First-principles data

| Formula | Space group | System | Method | Remark | Result |
|---|---|---|---|---|---|
| amorphous indium-gallium oxide (1:2 In:Ga) | - | O atom (bonded to 2 In and 2 Ga; 3.31 Å from the defect) at an O vacancy (charge 0; the missing O was bonded to 2 In and 1 Ga; nearest metals In at 1.6 Å, Ga at 1.8 Å, In at 2.7 Å, Ga at 3.0 Å and Ga at 3.3 Å) | r²SCAN | such values missed their lab check; a learned potential made the glass | electric quadrupole coupling constant C_Q of the O-17 nucleus 1.61 MHz; asymmetry parameter of the nuclear quadrupole interaction 0.64 |
| GaN(10-10) (clean surface) | - | C atom (bonded to 3 H and C; one of 2 alike) of intact adsorbed acetylacetone (enol), adsorbate coverage of 1.01 per nm² | HSE06 ΔSCF on r²SCAN+rVV10 geometries | its lab check passed, but had no case like this; at best metastable, as a reacted form is lower | C 1s BE (vs. E_vac of the adsorbate-free surface, one-point calibration to experiment) 289.55 eV |
| adsorbate-free Ru(0001) | - | band of the antisymmetric C-H stretch of CH3 bonded to N (the 3rd highest in wavenumber of 3 such; one mode per cell) at the reacting site after the step Ta(NMe2)5 → Ta(NMe2)4* + NMe2*, in-plane cell area of 1.0 nm² | rev-vdW-DF2 | the product may have lower forms | bond length averaged over the stretching bonds 1.114 Å |
| an extra Ru atom in amorphous GeSe | - | charge -1, Fermi level at mid-gap, mean over cells' lowest sites | DD-PBE0 on r²SCAN geometries | not checked against measurements; a learned potential made the glass; charge or spin leaves the guest in some cells; an electronic state is unsure | E_sol (ref. free Ru atom) -6.42 eV |
| V_Ga close to the interface of amorphous HfO2 deposited on amorphous InGaZnO4 | - | 1.0 Å deep in a-InGaZnO4, measured from interface 1 | r²SCAN | one site in one model; one charge is only metastable; the glass itself may hold the carrier; the defect moves or rebonds away from this site; includes a wider rearrangement of the stack; the same calculation in HSE06 missed its lab check | trap energy ET − EV for the -1/-2 transition, with respect to the a-InGaZnO4 valence band 2.18 eV; trap energy ET − EV for the -1/-3 transition, with respect to the a-InGaZnO4 valence band 1.67 eV |
| gas-phase dissociation IrCp(NCMe) → IrCp + MeCN | - | NCMe: acetonitrile | PBE0-D3(BJ)//ωB97X-D3(BJ) | not checked against measurements | dissociation energy at 0 K 3.15 eV |
| interstitial O at the (112)[1-10] symmetric tilt grain boundary in C11b MoSi2 | - | 1.22 solute atoms per nm² | r²SCAN | - | minimum O-Mo distance 2.07 Å; additional expansion perpendicular to the boundary plane vs. the clean boundary 0.04 Å |
| reaction Rh(EtCp)(cod)* → Rh(cyclo[CH2CH2CHCHCH2CHCHCH])(EtCp)* + H* on Rh(111) | - | cod: 1,5-cyclooctadiene | harmonic transition-state theory on optB88-vdW//rev-vdW-DF2 | the same calculation in rev-vdW-DF2 missed its lab check on barriers; an adsorbate's ring lies on the surface, and has nearly left its metal | log10 of the reverse rate constant in s⁻¹ at 300 °C, per site at unit coverages -6.4 |
| amorphous indium-zinc oxide (1:1 In:Zn) | - | O atom (bonded to 1 In and 3 Zn; 3.22 Å from the defect) at an O vacancy (charge 0; the missing O was bonded to 2 In and 2 Zn; nearest metals Zn at 1.7 Å, In at 1.8 Å, In at 2.1 Å, Zn at 2.3 Å and Zn at 3.0 Å) | r²SCAN | such values missed their lab check; a learned potential made the glass | electric quadrupole coupling constant C_Q of the O-17 nucleus 2.56 MHz; asymmetry parameter of the nuclear quadrupole interaction 0.43 |
| NaCl-type MgO supercell (16 f.u.) with 1 Sc substituting for Mg and 1 N substituting for O | - | lowest-energy configuration found, zero stress, SG I4mm, pseudocubic a ≤ b ≤ c, single-domain, 0 K, strain held fixed | LDA | not checked against measurements; r2SCAN+rVV10 misses the rise in permittivity seen in real (Be,Mg)O films | c-axis relative permittivity between −1 and +1 MV/cm 10.9; ΔPc at 1 MV/cm 0.88 μC/cm2; ESD at 1 MV/cm along c 0.44 J/cm³ |
| Y-substituted polar orthorhombic Hf0.25Zr0.75O2 with Y on 6.25% of cation sites and 1.56% of the O sites vacant to compensate it | - | cell and ions relaxed to zero stress, single Zr23Hf7Y2O63 SQS cell, single-domain state, 1 along the long axis, 3 along P measured from the fluorite phase | HSE06 | not checked against measurements | piezoelectric strain coefficient d33 -1.4 pm/V; piezoelectric strain coefficient d31 -3.3 pm/V; piezoelectric strain coefficient d32 -2.4 pm/V; piezoelectric strain coefficient d15 -3.4 pm/V; piezoelectric strain coefficient d24 6.9 pm/V; d33,f (clamped film, along c) -3.08 pm/V |
| clean InSb(110) | - | reaction H2S(g) → SH* + H* (dissociative adsorption; SH goes to the In atom and H to the Sb atom) at two bonded surface atoms (bare In and bare Sb), 1.80 nm² cell | ωB97M-V//r²SCAN+rVV10 | not checked against measurements | reactant adsorption energy (negative if bound) -0.67 eV; reaction energy with the separated reactants as the zero of energy, to the product -0.34 eV; reaction energy at the most stable site found, from separated reactants to product -0.63 eV |
| AlMo3 | #223 | freestanding NW (wire axis ∥ [110], D = 0.64 nm), wire stoichiometry Al4Mo11, 15 atoms in the 1D unit cell | r²SCAN | another spin state competes | DOS at EF 0.792 states/(eV atom) |
| cubic strontium titanium oxide | - | platinum at an interstitial site (Pt_i) | r²SCAN with HSE06 band edges | a lower state may be missing; spin-orbit coupling matters here, and is left out; less sure for a partly filled d or f shell; a charge may not be stable; the host's gap is unsure | E(+4/+3) - E_VBM 0.57 eV; E_CBM - E(+4/+3) 2.76 eV; E(+3/+2) - E_VBM 0.64 eV; E_CBM - E(+3/+2) 2.69 eV |
| dissociation of [Sr(C2H7O7P2)(H2O)7]⁺ into [Sr(C2H6O7P2)(H2O)5], 2 H2O and H⁺ in aqueous solution | - | ligand, in any protonation state: 1-hydroxyethane-1,1-diphosphonate | LC-ωPBE-D3(BJ)/SMD//B3LYP-D4 with no outer waters and a literature proton hydration energy | the same calculation in ωB97M-V/SMD missed its lab check; the method's mean absolute error on like measurements is 4.1 log units | pKa value at 25 °C -4.4 |
| individual Sb atom on the (211) surface of W | - | - | transition-state theory on RPBE with PBEsol's prefactor | the same calculation in r2SCAN+rVV10 missed its lab check on barriers | hopping rate per path in the easiest direction at 25 °C 1.3e+06 s⁻¹; hopping rate per path in the easiest direction at 100 °C 2.2e+07 s⁻¹; hopping rate per path in the easiest direction at 250 °C 5.3e+08 s⁻¹; hopping rate per path in the easiest direction at 400 °C 3.2e+09 s⁻¹ |
| TMS-functionalized α-cristobalite SiO2(101) with 2.4 O-TMS and 2.4 OH per nm² | - | intact adsorbed BuPO3H2, adsorbate coverage of 0.61 per nm² | r²SCAN on r²SCAN+rVV10 geometries | one of several forms of this termination | vacuum level with the adsorbate relative to that of the adsorbate-free surface -0.14 eV |
| ordered ZnSe0.25S0.75 | #215 | tin substitutional on sulfur (SnS), ordered alloy | G₀W₀@r²SCAN + r²SCAN relaxation energies | an unsure finite-size correction; the host's gap may be too narrow; not converged with the cell's size; not checked against measurements | E(+4/+2) - E_VBM 0.64 eV |
| InAs(001)-β2(2×4), clean | - | reaction Al(CH3)3(g) → Al(CH3)2* + CH3* (dissociative adsorption) at the two atoms of one dimer (bare As and bare As), upper dimer, 2.96 nm² supercell | transition-state theory on rev-vdW-DF2//r²SCAN+rVV10 | r2SCAN+rVV10 missed its lab check on barriers | log rate (base 10, s⁻¹ per free site) with the gas at 1 Torr as the initial state, at 400 °C -3.9; log rate (base 10, s⁻¹ per free site) with the gas at 1 Torr as the initial state, at 550 °C -3.1; log rate (base 10, s⁻¹ per free site) with the gas at 1 Torr as the initial state, at 700 °C -2.5; log10 of the rate constant in s⁻¹ from the adsorbed state at 400 °C 4.1; log10 of the rate constant in s⁻¹ from the adsorbed state at 550 °C 5.7; log10 of the rate constant in s⁻¹ from the adsorbed state at 700 °C 6.8 |
| first transition state (TS1) along the pathway by which HF breaks the Si–Ge bond of Si(OH)2F-GeH3 (a cluster representing SiGe) in water | - | 3 further explicit waters, etchant at 1 mol/L, associative path; at this point: Si-F forms and 2 H transfers | ωB97M-V/SMD//B3LYP-D4 | - | bond order (Wiberg) of the Si–Ge linkage to the departing fragment 0.89; IAO atomic charge at the Si centre 1.62 e; IAO charge on the leaving Ge 0.14 e; Si-F WBO (bond being formed) 0.17 |
| amorphous gallium-zinc oxide (1:1 Ga:Zn) | - | O atom (neighbours Ga at 1.82 Å (which has 4 O), Ga at 1.83 Å (4 O), Zn at 1.96 Å (4 O)), no defects, quench #3, broadening = 1 eV, energy calibrated to expt. ZnO peak | r²SCAN with a full core hole | such values missed their lab check; a learned potential made the glass | leading-edge position of the O K-edge XAS at σ_abs = 0.25 Mb 532.85 eV; O K-edge XAS centroid (528–548 eV) 538.67 eV; X-ray energy at which the O K-edge absorption has its only peak 536.4 eV |
| aqueous oxidation of the Si-Si bond of Si(OH)-Si at a corner of a ten-atom cage cut from silicon and capped with H, as on a (111) face (a cluster model of silicon) by H2O2 with F⁻ | - | 3 extra waters included explicitly, relative to the preassociated etchant at 1 M, multistep oxidation path | B3LYP-D4/C-PCM | this method missed its lab check | ΔG(lower → upper point) at T = 25 °C using the barrier-determining pair from ωB97M-V 70.7 kJ mol⁻¹ |
| unsupported 6-cation-layer ZrO2 (001) slab cleaved from the monoclinic P21/c phase | - | (2×1) surface supercell, unpassivated, 2 Sm_Zr + 1 V_O per 54 Å², dopants in the top cation layer | r²SCAN+rVV10 | this method missed its lab check; the doped film is only metastable with the dopants in the middle; includes a rearrangement of a face with the dopants in the middle | E_seg (vs. film center, < 0 favorable) -0.516 eV per Sm |
| cleavage of the Si-N bond in Si(NHSiH3)2F-NHSiH3 (Si3N4 cluster model) by aqueous HF in the presence of H3PO4 | - | associative reaction path, 1 M etchant as a preformed complex, 3 added explicit waters | ωB97M-V/SMD//B3LYP-D4 | this method missed its lab check | free energy ΔG of the fourth reaction intermediate referenced to infinitely separated reactants (adduct, 25 °C) -5.9 kJ mol⁻¹; relative Gibbs energy of intermediate 5 (adduct, 25 °C, separated reactants = 0) -50.6 kJ mol⁻¹ |